Calculated properties

Within r2SCAN meta-GGA, NbAl3 (niobium trialuminide) [I4/mmm, No. 139] (D0₂₂, [111] uniaxial-stress tension (transverse and shear stresses zero)) (remark: past the first instability in r2SCAN) is found to have an interatomic distance of the most elongated Nb-Al neighbor pair at 30% strain in tension of 3.568 angstrom.